Q: What does PBEsol+DMFT give for Ni₃Sb₂As₂ (P2₁/c)?
A: The largest screened d-shell local moment in the paramagnetic phase is 0.047 μ_B, the maximum short-time (τ = 0) d-shell moment is 1.001 μ_B and the mass enhancement m*/m is 1.151.

Q: What does PBEsol+DMFT give for Cr₅Al (Cmmm)?
A: The largest screened d-shell local moment in the paramagnetic phase is 1.258 μ_B and the maximum short-time (τ = 0) d-shell moment is 2.395 μ_B.

Q: What does PBEsol+DMFT give for Fe at the Ru position (Fe_Ru) (site 2 of 2) in Mg₃RuO₆ (R3̄) (1 of 4 replaced)?
A: The largest screened d-shell local moment in the paramagnetic phase is 2.944 μ_B and the maximum short-time (τ = 0) d-shell moment is 3.198 μ_B.

Q: What does PBEsol+DMFT give for ScNb₂O₆ (P2₁/c)?
A: The largest screened d-shell local moment in the paramagnetic phase is 0.206 μ_B, the maximum short-time (τ = 0) d-shell moment is 1.407 μ_B and the mass enhancement m*/m is 1.232.

Task: estimate the PBEsol+DMFT result for Ru substituting for Co in Heusler MnCo2Si (Fm-3m) (1 in 16).
Answer: largest screened d-shell local moment in the paramagnetic phase 3.330 μ_B and maximum short-time (τ = 0) d-shell moment 3.526 μ_B

Task: estimate the PBEsol+DMFT result for Mg substituting for Ga (site 1 of 3) in FeGa (R-3m) (1 in 13).
Answer: largest screened d-shell local moment in the paramagnetic phase 1.753 μ_B and maximum short-time (τ = 0) d-shell moment 2.297 μ_B

Task: estimate the PBEsol+DMFT result for a neutral Al-on-Fe antisite in WFe4Al (F-43m) (24-atom cell).
Answer: largest screened d-shell local moment in the paramagnetic phase 0.895 μ_B and maximum short-time (τ = 0) d-shell moment 1.979 μ_B

Q: What does PBEsol+DMFT give for Co at the Ir position (Co_Ir) in MnIrPtGa (I4̄m2) (1 of 8 replaced)?
A: The largest screened d-shell local moment in the paramagnetic phase is 3.613 μ_B and the maximum short-time (τ = 0) d-shell moment is 3.769 μ_B.